First-principles data

According to r2SCAN meta-GGA, Sr2Pt4Ge3Sb (P-4m2) has a colour CIELAB (L*) of 79, a colour CIELAB (a*) of 0.00, a colour CIELAB (b*) of 6 and a colour CIELAB (C*) of 6.
At the r2SCAN meta-GGA level, La₆ZnGe (I4/mmm) shows a formation energy of -0.29 eV per atom.
According to r2SCAN meta-GGA, Ag₆Sn (R3̄m) (remark: elastically unstable) has an elastic constant (C11) of 147 GPa, an elastic constant (C12) of 76.1 GPa, an elastic constant (C13) of 60.0 GPa, an elastic constant (C33) of 159 GPa, an elastic constant (C44) of 13.9 GPa and an elastic constant (C14) of 24.2 GPa.
According to r2SCAN meta-GGA, TiSi₂O₆ (Pbca) has a volume of 11.6 Å³ per atom.
According to r2SCAN meta-GGA, CrAs (P6₃/mmc) (remark: metallic, and in good metals electrons carry most of the heat) has an electronic thermal conductivity by Wiedemann Franz at 300 K (PBEsol) of 13 W/(m K), a bulk over shear modulus of 1.53, a longitudinal sound speed of 5.53 km/s, a transverse sound speed of 3.27 km/s, a mean sound speed of 3.63 km/s, a Debye temperature of 422 K and a minimum lattice thermal conductivity of 1.0 W/(m K).
At the r2SCAN+rVV10 level, Ag₂PdBr₈ (C2/m) shows a nearest neighbours (Br–Br) of 2.42 Å, a nearest neighbours (Pd–Br) of 2.49 Å and a nearest neighbours (Ag–Br) of 2.59 Å.
According to r2SCAN meta-GGA, ScZr₁₂Zn₃ (P4/mmm) has an interband ε2 (3 eV) of 13 and an interband ε2 (5 eV) of 6.7.
At the r2SCAN meta-GGA level, HoRu₄B₄ (I4₁/acd) shows a volume of 11.5 Å³ per atom.